DFT results

Compound & Space group & System & Method & Result \\
\hline
RuGe2 & P4/mmm & - & MACE-MPA-0 (machine-learned potential) & modulus of rigidity (Hill average) 48.62 GPa; Young's modulus (Voigt–Reuss–Hill average) 131.3 GPa; elastic stiffness c11 231.3 GPa; elastic stiffness c12 89.70 GPa; elastic stiffness c13 95.37 GPa; elastic stiffness c33 309.7 GPa \\
Mg$_{4}$O$_{7}$Zn$_{3}$ & R-3m & biaxially strained by -3% in the (0001) plane, cell otherwise fixed & r²SCAN & harmonic average of the effective mass of holes over crystal directions 1.214 m₀; total energy per atom referenced to zero strain 25.65 meV atom⁻¹; mean biaxial stress (tension positive) -15.20 GPa \\